DFT results

At the r²SCAN+rVV10 level, the reaction GaCH3(g) + H* → GaH(CH3)* (insertion in a surface bond) at a surface Si atom on hydrogen-passivated silicon (110) surface (lateral cell size 1.25 nm²) shows a vibrational zero-point contribution to the energy barrier from the adsorbed state of -0.01 eV, a ΔZPE (separated reactants → transition state) of 0.01 eV, a zero-point energy correction to the adsorption energy before reaction of 0.02 eV and a zero-point correction to the reaction energy (from the separated reactants to the product) of 0.06 eV. At the r²SCAN+rVV10 level, the reaction O-H* + MoCl5 → O-MoCl4* + HCl at a full inhibitor layer of butanethiol (bound by BuSH + OH* → C4H9S* + H2O; 3.3 per nm²) on a-HfO2 with an OH site density of 6.7 sites/nm² (slab cell with a surface area of 1.19 nm²) (remark: not checked against measurements; from a constrained structure, not a true saddle; one patch of a glass that a learned potential made; the products lie above the transition state) shows a ΔETS (vs. separated reactants) of 0.04 eV and a transition-state destabilization by the inhibitor (positive if raised), inhibited minus uninhibited surface at their respective best sites of 1.98 eV. According to rev-vdW-DF2, CCCCC(ads) → CCC(ads) + C2(ads) on Ru(0001) (remark: the barrier may be too low, as DFT didn't follow the whole path) has a breaking C–C bond length in the transition state of 2.01 Å, a ν_imag of the transition state (magnitude, slab frozen) of 215 1/cm, a net adsorbate charge at the transition state from Bader analysis of -1.74 e and a ZPE difference between transition state and initial state of -0.04 eV. At the transition-state theory on HSE06-D3(BJ)//r²SCAN+rVV10 level, tris(acetylacetonato)iridium adsorbed on a full inhibitor layer of (dimethylamino)trimethylsilane (bound by SiMe3(NMe2) + H* → SiC3H9* + C2H7N; 2.8 per nm²) on amorphous SiO2 with 4.1 OH per nm² (1.45 nm² cell, gas at 10 Pa) (remark: not checked against measurements; crowded by its periodic images; one patch of a glass that a learned potential made; the slab has a lower form; with estimated vibrations) shows a log10 of the fractional coverage of physisorbed or chemisorbed intact molecules in equilibrium with the gas at 250 °C, not counting reactions of -6.6. At the hybrid DFT (HSE06) level, a technetium substitutional on gallium in InGaZnO4 (P2/m) (ordered cations, spin moment of 1 μB in the +3 charge state and 2 μB in the +2 charge state) (remark: such energies were too low in their lab check) shows a vertical optical emission energy, conduction band to defect, charge +3 before capture of 1.67 eV and a vertical photoionisation energy for hole release from charge state +3 of 1.35 eV. According to RPBE on r²SCAN geometries, Rh migration by the vacancy mechanism in TiSi2 (Fddd) (on Ti's site, paired with a vacancy of Ti, axes a < b < c, rich limits set by the pure elements or spontaneous vacancies, ignoring other compounds) (remark: the same calculation in r2SCAN missed its lab check; an upper bound; diffusion in real samples may be far faster) has a diffusion activation energy at the equilibrium vacancy concentration under Ti-rich conditions of 7.19 eV and a diffusion activation energy at the equilibrium vacancy concentration under Si-rich conditions of 5.64 eV. At the rev-vdW-DF2//r²SCAN+rVV10 level, the reaction [C4H7O]* + Mo(cht)(CO)3 → [C4H7O]Mo(cht)(CO)2* + CO (Mo(cht)(CO)3 = tricarbonyl(cycloheptatriene)molybdenum) at a full inhibitor layer of butanal (bound by butanal → C4H7O* + ½ H2; 5.9 per nm²) on pristine Mo(110) (slab cell with a surface area of 1.54 nm²) (remark: not checked against measurements; from a constrained structure, not a true saddle) shows a ΔETS (vs. separated reactants) of 3.66 eV and an activation energy from the adsorbed state of 4.12 eV. According to rev-vdW-DF2//r²SCAN+rVV10, MoCl5 adsorbed on a full inhibitor layer of bis(dimethylamino)dimethylsilane (bound by SiMe2(NMe2)2 + H* → SiC4H12N* + C2H7N; 2.3 per nm²) on hydroxylated m-ZrO2(-111) with 4.5 bridging OH/nm² (slab cell with a surface area of 1.33 nm²) (remark: not checked against measurements; the reference layer relaxed to a lower form) has an adsorption energy of the intact molecule, negative when bound of -0.39 eV.